{"compound": "slab model of the tetragonal Hf0.5Zr0.5O2 (001) surface (P42/nmc, free-standing, 2 cation layers)", "system": "Miller indices referred to a 3.6 × 3.6 × 5.2 Å cell, alternating Hf and Zr planes, 2 H2O adsorbed per 26 Å² cell on each surface", "method": "one-shot HSE06 on r²SCAN+rVV10 orbitals and geometries", "remark": "not checked against measurements; the film left that phase as it relaxed, and what it became depends on the search", "slab energy in excess of the bulk crystal and free H2O at 0 K, divided by the total area of both surfaces [J/m2]": -0.070, "E_rel w.r.t. monoclinic P21/c bulk and H2O(g) at 0 K [meV per cation]": 69.3}
{"compound": "freestanding (110)-oriented cubic Fm-3m ZrO2 thin film with a thickness of 8 cation layers", "system": "unpassivated", "method": "HSE06 on r²SCAN+rVV10 geometries", "remark": "not checked against measurements; the film left that phase as it relaxed, and what it became depends on the search", "surface excess energy per unit area relative to the parent crystal, averaged over both sides [J/m2]": 1.180, "relative energy ΔE referenced to monoclinic P21/c bulk [meV per cation]": 505.8, "absolute vacuum-level difference between the two surfaces [eV]": 0.00}
{"compound": "free-standing (001) slab of polar orthorhombic (Pca21) HfO2 with 6 cation layers", "system": "polar axis [001], substitutions of 2 F for one O, 1 per side per 26 Å², surfaces named by the polarization before relaxation", "method": "one-shot HSE06 on r²SCAN+rVV10 orbitals and geometries", "remark": "not checked against measurements; the film left that phase as it relaxed, and what it became depends on the search", "excess energy normalised to surface area, averaged over both sides, taking the crystal and free HF and H2O at 0 K as zero [J/m2]": -0.048, "formation energy relative to bulk monoclinic P21/c and gas-phase HF and H2O at 0 K [meV per cation]": 58.8}